{"formula": "monoclinic Ba4AgAuO4F2", "sg": "C2/m, No. 12", "xc": "mBJ", "remark": "doubtful", "mean electron effective mass [m_e]": 1.01}
{"formula": "rhombohedral Li2Lu2Pd2SiGe", "sg": "R3m, No. 160", "case": "2 + 2 superlattice", "xc": "TPSS", "mean electron effective mass [m_e]": 0.35}
{"formula": "monoclinic KZrO3", "sg": "C2/m, No. 12", "xc": "DFT (PBEsol)", "mean electron effective mass [m_e]": 0.99}
{"formula": "InAl2GaAsPSb2", "sg": "P1", "case": "1 + 1 superlattice", "xc": "EV93", "remark": "doubtful", "mean electron effective mass [m_e]": 0.19}
{"formula": "InHSe", "sg": "P-1", "xc": "HSE06+D3", "mean electron effective mass [m_e]": 0.25}
{"formula": "tetragonal TiGeO4", "sg": "I41/amd, No. 141", "xc": "DFT (PBEsol)", "mean electron effective mass [m_e]": 2.58}
{"formula": "SrSbO2Br", "sg": "P21/m", "xc": "optB88-vdW", "mean electron effective mass [m_e]": 0.94}
{"formula": "orthorhombic sodium germanate", "sg": "Cmc21, No. 36", "xc": "HSE06 hybrid DFT", "mean electron effective mass [m_e]": 0.43}
{"formula": "SiGeO4", "sg": "I-4", "case": "3 + 3 superlattice", "xc": "HSE06 hybrid DFT", "mean electron effective mass [m_e]": 0.65}
{"formula": "tetragonal Cu2AlGaTe4", "sg": "I-4, No. 82", "case": "1 + 1 superlattice", "xc": "r2SCAN meta-GGA", "mean electron effective mass [m_e]": 0.23}
{"formula": "zinc selenide", "observed": "electron mass 0.14 m_e (298 K)", "xc": "HSE06 hybrid DFT", "mean electron effective mass [m_e]": 0.13}
{"formula": "orthorhombic Cs2Au2TeSe", "sg": "Amm2, No. 38", "case": "1 + 1 superlattice", "xc": "DFT-LDA", "mean electron effective mass [m_e]": 0.43}